DFT results

When N on O's site in monoclinic HfO2 in P21/c (on the O site with 3 Hf neighbours at a mean 2.08 Å, net spin 0 μB at charge +5 and 1 μB at charge +4) is calculated with r2SCAN (remark: it has rearranged away from the named sites; a lower electronic state was found; an unsure charge correction; one charge would lose its carrier to a band; such energies were too low in their lab check), the vertical emission energy if radiative (electron capture at charge +5) is 3.46 eV.